amorphous InGaZnO4, O atom (bonded to 2 Ga and 1 Zn at 1.82 to 1.91 Å), defect-free, quenched sample 8
functional: r2SCAN
remark: such values missed their lab check; a learned potential made the glass
electric quadrupole coupling constant C_Q of the O-17 nucleus: 5.13 MHz
η (EFG): 0.10